AgCa2GaN (P2_1/m, monoclinic)
functional: DFT (r2SCAN)
colour CIELAB (L*): 77
colour CIELAB (a*): 0.00
colour CIELAB (b*): 4
colour CIELAB (C*): 4

MnTh2N4 (I4/mmm)
functional: DFT (r2SCAN)
electron mass (in the ab plane): 0.29 m_e
electron mass (along c): 0.82 m_e

La10O3Si8 (P6/mmm, hexagonal)
functional: DFT (r2SCAN)
electrons per atom (filled shells, La 5d): 1.9
band centre from the Fermi level (filled shells, La 5d): -2.63 eV
electrons per atom (filled shells, La 4f): 0.2
band centre from the Fermi level (filled shells, La 4f): -2.27 eV
electrons per atom (filled shells, Si 3p): 2.9
band centre from the Fermi level (filled shells, Si 3p): -2.52 eV

double perovskite Ba2InNbO6
functional: hybrid DFT (HSE06)
calculated least direct gap: 5.17 eV
calculated band gap with spin-orbit coupling: 5.12 eV